We ran ωB97M-V//r2SCAN+rVV10 on the reaction Si-H* + GaMe3 → Si-GaMe2* + CH4 (ligand exchange on a hydrogen-ended surface) on Si(100)-(2×1), with one H on each dimer atom (1.18 nm² cell) (remark: not checked against measurements) and found that its reactant adsorption energy (negative if bound) is -0.48 eV, its reaction energy from separated reactants to separated products is -0.88 eV, its ΔE_rxn from the separated reactants to the adsorbed products, prior to desorption is -1.08 eV and its energy required to desorb the gaseous product is 0.20 eV.
We ran HSE06-D3(BJ)//r2SCAN+rVV10 on the ligand transfer Cl* + H(Me2amd) → Me2amd* + HCl (Me2amd = N,N'-dimethylacetamidinate), which hands Me2amd to a top Mg atom (originally bonded to 5 Cl) on MgCl₂(101̄4) slab (1.56 nm² cell) (remark: not checked against measurements) and found that its reactant adsorption energy before reaction (negative means binding) is -1.47 eV, its ΔE_rxn (separated reactants → adsorbed products, before desorption) is 0.44 eV and its E_rxn for the most stable form of the surface found, isolated reactants to isolated products is 0.41 eV.
When the ligand transfer F* + SiHCl(CH3)2 → Cl* + SiHF(CH3)2, which hands Cl to a top La atom (originally bonded to 9 F) on LaF₃(0001) slab (1.33 nm² cell) is calculated with r2SCAN+rVV10 (remark: not checked against measurements), the reactant adsorption energy before reaction (negative means binding) is -0.62 eV, the reaction energy from the separated reactants to the separated products is -0.48 eV and the ΔE_rxn (separated reactants → adsorbed products, before desorption) is -0.28 eV.
We ran HSE06-D3(BJ)//r2SCAN+rVV10 on the reaction N2H4(g) → N2H3* + H* (dissociative adsorption; N2H3 goes to the Ga atom and H to the N atom) at two bonded surface atoms (bare Ga and bare N) on clean GaN(101̄0) surface (1.32 nm² cell) (remark: not checked against measurements) and found that its reactant adsorption energy (negative if bound) is -2.11 eV and its E(product) − E(separated reactants) is -3.13 eV.
We ran r2SCAN+rVV10 on the reaction AsH2C(CH3)3(g) → AsHC(CH3)3* + H* (dissociative adsorption; AsHC(CH3)3 goes to the Si atom and H to the Ge atom) at the two atoms of one dimer (bare Si and bare Ge) on H/Si(001)-(2×1), H-covered everywhere but the reaction site (2.36 nm² cell) (remark: not checked against measurements) and found that its reactant adsorption energy (negative if bound) is -1.38 eV and its E(product) − E(separated reactants) is -2.36 eV.
When the reaction Si2H6(g) → Si2H5* + H* (dissociative adsorption) at the two atoms of one dimer (bare Si and bare Si) on bare Si₀.₇₅Ge₀.₂₅(001)-2×1 surface, epitaxially strained to silicon (−1.0%) (2.36 nm² cell) is calculated with r2SCAN+rVV10 (remark: not checked against measurements; one random arrangement of the alloy), the reactant adsorption energy (negative if bound) is -0.60 eV and the E(product) − E(separated reactants) is -2.47 eV.
When the ligand transfer O* + Hacnac → O-H* + acnac* (acnac = 4-iminopent-2-en-2-olate), which hands acnac to a top Hf atom (originally bonded to 5 O) on bare amorphous HfO₂ surface (1.19 nm² cell) is calculated with rev-vdW-DF2//r2SCAN+rVV10 (remark: not checked against measurements; one patch of a glass that a learned potential made), the reactant adsorption energy before reaction (negative means binding) is -2.20 eV, the energy of the product relative to the separated reactants is -1.79 eV and the reaction energy (from the separated reactants to the product, in the surface's lowest form found) is -2.63 eV.
We ran HSE06-D3(BJ)//r2SCAN+rVV10 on the etch step *MgF + HF(g) → *MgF-F + H (on 1 O) (HF splitting its H-F bond; once the site has reacted with 1 HF) on MgO(100) (clean surface) (1.41 nm² cell) (remark: not checked against measurements) and found that its E_ads of the reactant (negative if bound) is -1.22 eV.